Simulation summary

monoclinic Pt3La6C in P2_1/c was studied in r2SCAN, where its 5d-projected electron count per La site in the occupied bands equals 2.0, its occupied La 5d band centre relative to EF equals -2.15 eV, its 4f-projected electron count per La site in the occupied bands equals 0.2, its occupied La 4f band centre relative to EF equals -2.12 eV, its 5d-projected electron count per Pt site in the occupied bands equals 8.9 and its occupied Pt 5d band centre relative to EF equals -3.52 eV. monoclinic PdNb2Se2S4 in C2/m was studied in r2SCAN+rVV10, where its bulk modulus B equals 46 GPa. Within r2SCAN+rVV10 shifted to the HSE06 gap, orthorhombic C2H2F3NO in P2_12_12_1 is found to have an energy at which direct absorption first reaches 1 per micrometre of 7.05 eV, a calculated absorption onset relative to the band gap of 0.28 eV, an energy at which direct absorption first reaches 10 per micrometre of 7.37 eV, a direct absorption coefficient at 589 nm of 0.00 per μm and a theoretical maximum power conversion efficiency of a 0.5 μm thick solar cell from direct absorption of 0.0 %. tetragonal Ir4RuCo3 in P4/mmm was studied in r2SCAN, where its bulk modulus B equals 285 GPa. Within r2SCAN+U, monoclinic InCoF5 in C2/c is found to have an elastic stiffness constant C11 of 191 GPa, an elastic stiffness constant C12 of 40.6 GPa, an elastic stiffness constant C13 of 66.4 GPa, an elastic stiffness constant C22 of 173 GPa, an elastic stiffness constant C23 of 87.4 GPa and an elastic stiffness constant C33 of 146 GPa. orthorhombic Pt4PdMn5 in Pmmm was studied in r2SCAN, where its mean Mn Bader volume equals 10.5 Å³, its mean Pd Bader volume equals 17.4 Å³ and its mean Pt Bader volume equals 19.3 Å³. Within r2SCAN, tetragonal Ni2CaGeAs in I4mm is found to have a reflectance at 450 nm of 45 %, a reflectance at 550 nm of 37 %, a reflectance at 633 nm of 41 % and a reflectance at 650 nm of 40 %. Within r2SCAN, orthorhombic AlInMnS4 in Imma is found to have a 3d-projected electron count per Mn site in the occupied bands of 5.3, a DOS-weighted average of E − E_VBM over occupied Mn 3d states of -2.87 eV, a 5s-projected electron count per In site in the occupied bands of 0.9, a DOS-weighted average of E − E_VBM over occupied In 5s states of -7.12 eV, a 5p-projected electron count per In site in the occupied bands of 1.6 and a 3p-projected electron count per Al site in the occupied bands of 1.5. Within r2SCAN, tetragonal Sn4Ni15Mg in P4/mmm is found to have a maximum ρλ over the transport axes of 44.1 ×10⁻¹⁶ Ω m² and a transport spin polarization Pt of 26 %. UGeCl6 in R-3 was studied in r2SCAN+U, where its mh* (ab plane) equals 0.80 m_0 and its c-axis hole mass mh,c equals 1.1 m_0. monoclinic Pb2Cd3Se4O12I2 in P2/c was studied in r2SCAN, where its elastic stiffness constant C46 equals -2.3 GPa. orthorhombic UScS3 in Cmcm was studied in r2SCAN, where its rigidity modulus equals 46.9 GPa, its E-modulus equals 119 GPa, its Poisson ratio (ν) equals 0.27, its ρ equals 5.94 g/cm³, its bulk modulus of elasticity equals 84.0 GPa and its universal anisotropy equals 0.25.